First-principles data

hydroxylated monoclinic HfO₂(001), with 7.6 bridging OH per nm², after replacing 0.9 OH per nm² by F, 1.05 nm² cell
functional: r2SCAN+rVV10
remark: from a provisional projection
mean F-Hf ICOHP (added F bonded to 2 Hf): -3.85 eV
mean F-Hf bond order ICOBI (added F bonded to 2 Hf): 0.39